optB88-vdW gives W2Mo2NbCrC6 (Cm, monoclinic) (-1.2% biaxial strain in the (001) plane) a density of states within about 0.4 eV of the Fermi level of 0.361 states/eV per atom. PBEsol predicts that La9Ir2Sn3 (P-3m1) has a density of states within about 0.4 eV of the Fermi level of 0.931 states/eV per atom.